Zr3NbMn8 in Cm by r2SCAN -> cell volume per atom 16.1 A^3/atom
BaCu6P4 in I4/mmm by r2SCAN -> cell volume per atom 16.2 A^3/atom
Ca4LaTe5 in I4/mmm by r²SCAN+rVV10 -> cell volume per atom 32.4 A^3/atom
LiPdInF6 in P4_2nm by r2SCAN -> cell volume per atom 12.8 A^3/atom
La3Ir2Ga9 in Immm by r2SCAN -> cell volume per atom 19.4 A^3/atom
BaFeGaAl2 in P4/mmm by r2SCAN -> cell volume per atom 21.2 A^3/atom
MgHfPdZn in F-43m by r2SCAN -> cell volume per atom 17.0 A^3/atom
YZn2Sn2 in Cmcm by r2SCAN -> cell volume per atom 21.3 A^3/atom
Sr2AuSn in P4/mmm by r2SCAN -> cell volume per atom 30.1 A^3/atom
Rb4CuHg3F12 in I4/mmm by r2SCAN -> cell volume per atom 17.7 A^3/atom
TlPu2Cl6 in C2/m by r²SCAN+U -> cell volume per atom 34.6 A^3/atom
CeNiScSe3 in Cmcm by r2SCAN -> cell volume per atom 21.0 A^3/atom
ThRu4B4 in I41/acd by r2SCAN -> cell volume per atom 11.9 A^3/atom
CaFe6Al6 in Immm by r2SCAN -> cell volume per atom 14.2 A^3/atom
Ta2NbCo9 in R-3m by r2SCAN -> cell volume per atom 11.9 A^3/atom
Mn2Cu3Au4 in C2/m by r2SCAN -> cell volume per atom 15.0 A^3/atom